Simulation summary

PET-OMat-S (machine-learned potential) run on monoclinic Sc2AlN3 (C2/c, #15), (010) facet, film thickness 4.6 Å finished: surface energy = 2.7 J/m²
PBEsol run on monoclinic GeSSe (P2/m, #10), nanosheet, 4 monolayers finished: work function = 5.7 eV
LDA run on trigonal Al5GaN6 (P31m, #157), (10-10) facet, film thickness 9.4 Å finished: ionization energy = 6.0 eV
PET-OMat-S (machine-learned potential) run on monoclinic NaY2ScS4 (C2/m, #12) finished: shear modulus (Hill average) = 44.45 GPa, Young's modulus (Hill average) = 110.8 GPa
LDA run on orthorhombic NbPt2Si3 (Pmc21, #26), neutral antisite niobium on the platinum sublattice (5-fold site), 24-atom supercell, referenced to the pure elements finished: formation energy = 2.4 eV
LDA run on trigonal ScGa3Al2N6 (P3m1, #156), neutral aluminum-site vacancy (site 2 of 2), 36 atoms/cell (remark: doubtful: the moment doesn't fit the electron count, so bands are partly filled on this k-mesh) finished: net spin moment of the cell = 2.896 μB, largest spin moment on one atom = 0.491 μB
PBE+D3(BJ) run on rhombohedral Sb2SSeTe (R3m, #160), nanosheet, 3 monolayers finished: mean distance to the nearest neighbour = 2.826 Å, height between the outermost atoms = 25.91 Å, mean spacing of the layers = 9.442 Å
PBE run on tetragonal ordered Cd0.2Hg0.8S (I-4m2, #119), (100) facet, film thickness 6.4 Å finished: computed smallest direct gap = 0.902 eV
PBE run on tetragonal ScZn2 (I41/amd, #141), (001) facet, film thickness 5.9 Å finished: surface energy = 0.9 J/m²
LDA run on CrWB2 (Amm2), (010) surface, 6.1 Å film (remark: doubtful) finished: surface energy = 4.4 J/m²
PW91 run on orthorhombic ReCoP (Pnma, #62), (010) facet, film thickness 5.6 Å finished: work function = 5.1 eV
PBE run on rhombohedral CdAl4 (R-3m, #166), (10-11) facet, film thickness 7.5 Å finished: work function = 4.1 eV
r²SCAN+D3(BJ)-ATM run on WMoSe4 (Pmmn), sheet, 5 layers finished: ionization energy = 5.1 eV
PBE run on FeCo2, (0001)-oriented slab, ~12 Å slab cut parallel to {111} of the cubic parent structure, with Pt occupying the outermost Co sites finished: density of states within about 0.2 eV of the Fermi level = 0.762 states/eV per atom, spin polarisation near the Fermi level = -46.28 %, largest spin moment on one atom = 2.659 μB
EAM (force field) run on orthorhombic Mg2Ag5 (Immm, #71) (remark: doubtful: it relaxed to a cell whose proportions differ from the given one's by over 8%) finished: shear modulus (Hill average) = 20.65 GPa, Young's modulus (Hill average) = 56.12 GPa, Poisson's ratio (Hill average) = 0.359
PBE run on orthorhombic TiRuO4 (Cmmm, #65) finished: density of states within about 0.2 eV of the Fermi level = 0.556 states/eV per atom, spin polarisation near the Fermi level = -38.01 %, largest spin moment on one atom = 0.751 μB